BaCaAl4Se4Te4 (C222) / DFT (LDA) (remark: doubtful: it includes the strain energy of another functional's geometry) / energy of mixing from BaAl2Se2Te2 and CaAl2Se2Te2 in the Cccm structure 2.136 meV/atom